First-principles data

| formula | space group | functional | cell volume per atom [Å^3/atom] |
|---|---|---|---|
| Na3TaSe4 | I-43m | r2SCAN+rVV10 | 25.3 |
| Li16Zn8Ge8O31(O2) | P1 | r2SCAN | 10.8 |